Calculated properties

| formula | system | theory | remark | breaking C-H bond distance at the TS [Å] | absolute value of the transition-state imaginary frequency, frozen slab [cm⁻¹] | total net Bader charge of the adsorbed species in the TS geometry [e] | change in forward activation energy on including zero-point energy [eV] |
|---|---|---|---|---|---|---|---|
| the reaction CH2C(O)CHC(CH2)O* → CH2C(O)CHC(CH)O* + H* on Ru(0001) precovered with 3.9 O per nm² | 1.02 nm² cell | rev-vdW-DF2 | the layer rearranges into a higher form than its reference, and a lower one may exist | 1.69 | 635 | -1.11 | -0.17 |